{"formula": "Cu4ZnCa", "sg": "No. 187", "xc": "MACE-MPA-0 (machine-learned potential)", "aggregate shear-wave velocity V_S [km s⁻¹]": 2.375, "Debye temperature Θ_D from the average sound velocity [K]": 315.0}
{"formula": "gamma-Ge3N4", "sg": "Fd-3m", "case": "S substituting for N, 1 in 16", "xc": "DFT (r2SCAN)", "calculated maximum gap around the Fermi energy [eV]": 0.953, "calculated E_LUMO − E_HOMO [eV]": 0.000}
{"formula": "TiNbO4", "case": "(100) film, about 10 Å thick ({110} on the underlying tetragonal axes)", "xc": "DFT (r2SCAN)", "vacuum work function [eV]": 4.8}
{"formula": "Mo2WNb2", "sg": "No. 166", "case": "(0001) face, thickness t = 13.8 Å", "xc": "optB86b-vdW", "remark": "doubtful: it includes the strain energy of another functional's geometry", "surface formation energy [J/m^2]": 3.6}
{"formula": "HgGeSb2", "sg": "No. 160", "xc": "DFT-PBEsol", "density of electronic states g(E) within roughly 0.2 eV on either side of the Fermi level [states/eV per atom]": 0.321, "⟨v_F⟩ [10⁵ m/s]": 4.969}
{"formula": "Cr4CdMgSe8", "sg": "No. 216", "xc": "DFT-PBEsol", "formation energy [eV atom⁻¹]": -0.6}
{"formula": "PbAs2O6", "sg": "No. 162", "xc": "SevenNet-0 (machine-learned potential)", "Hill-averaged shear modulus G_H [GPa]": 48.53, "VRH Young's modulus [GPa]": 126.0, "elastic constant C11 [GPa]": 227.8, "elastic constant C12 [GPa]": 91.39, "elastic constant C13 [GPa]": 57.42, "elastic constant C33 [GPa]": 124.7}
{"formula": "TiAu4", "sg": "I4/m", "xc": "r2SCAN+rVV10", "remark": "doubtful: it includes the strain energy of another functional's geometry", "formation energy [eV atom⁻¹]": -0.3}
{"formula": "β-Si3N4", "sg": "P63/m", "case": "(0001) surface, 7.3 Å film", "xc": "PBEsol+D3", "remark": "doubtful: it includes the strain energy of another functional's geometry", "surface formation energy [J/m^2]": 3.2, "experiment": "Si3N4 (phase not stated): mean surface energy 1.8 J/m² (clean powder)"}
{"formula": "Ni2Ti2GeSi", "sg": "No. 11", "case": "(010) face, thickness t = 5.5 Å", "xc": "DFT (r2SCAN)", "mean nearest-neighbour distance [Å]": 2.379, "extent of the slab's atomic coordinates along the surface normal [Å]": 4.107, "smallest interatomic separation [Å]": 2.253}
{"formula": "GeCrTe3", "case": "sheet", "xc": "DFT-PBE", "EA [eV]": 4.6}
{"formula": "Au3AgIn", "sg": "P3m1", "case": "neutral Au-on-Ag antisite, 30-atom cell, from the pure elements", "xc": "vdW-DF2", "remark": "doubtful: it includes the strain energy of another functional's geometry", "formation energy [eV]": 0.2}
{"formula": "Ge2BiSbTe5", "sg": "Cm", "xc": "PET-OMat-S (machine-learned potential)", "mean atomic volume [Å³ per atom]": 33}
{"formula": "ZnCd2MgO4", "sg": "No. 156", "case": "Li(Mg) defect, sublattice concentration 1/4", "xc": "DFT-PBEsol", "lattice parameter along the a axis [Å]": 3.381, "lattice parameter c [Å]": 11.23, "average bond length at the dopant site (4 nearest neighbors) [Å]": 2.053, "relative variation of the volume per atom [%]": -0.585}
{"formula": "ordered In0.4Ga0.6As", "sg": "No. 119", "case": "(100) face, thickness t = 8.2 Å", "xc": "DFT-PBE", "VBM depth below vacuum [eV]": 4.8}
{"formula": "VNbTa2Ti2C6", "sg": "No. 38", "xc": "SevenNet-0 (machine-learned potential)", "mean atomic volume [Å³ per atom]": 11}
{"formula": "bismuth triselenide (Bi2Se3)", "sg": "No. 62", "case": "(010) face, thickness t = 4.1 Å", "xc": "HSE06@PBE", "calculated band gap [eV]": 1.7, "experiment": "bulk Bi2Se3 (tetradymite type, R-3m): band gap 0.28 eV"}
{"formula": "AlGaInAs3", "sg": "No. 156", "case": "(11-20) face, thickness t = 4.1 Å", "xc": "DFT-PBE", "VBM depth below vacuum [eV]": 5.2}
{"formula": "GeSi2N4", "sg": "P21/m", "case": "(010) surface, 4.4 Å film", "xc": "DFT-PBEsol", "remark": "doubtful: it includes the strain energy of another functional's geometry", "surface formation energy [J/m^2]": 2.8}
{"formula": "Cu3Ag2Cl4Br", "sg": "No. 160", "case": "(11-20) face, thickness t = 5.9 Å", "xc": "DFT-PBE", "EA [eV]": 4.2}
{"formula": "Ni4PtFe", "sg": "No. 156", "xc": "SevenNet-0 (machine-learned potential)", "bulk modulus K [GPa]": 246}
{"formula": "ZnKCs5Se4", "sg": "No. 9", "xc": "DFT-PBE", "electron band mass [m_e]": 0.30}
{"formula": "ordered GaSb0.5As0.5", "sg": "No. 99", "case": "ultrathin sheet, 1-layer", "xc": "DFT (LDA)", "remark": "doubtful: it includes the strain energy of another functional's geometry", "formation energy [eV atom⁻¹]": 0.1}
{"formula": "L12 Cu3Pd", "sg": "No. 221", "case": "Pt(Pd) defect, sublattice concentration 1/8", "xc": "DFT-PBE", "density of electronic states g(E) within roughly 0.4 eV on either side of the Fermi level [states/eV per atom]": 0.375}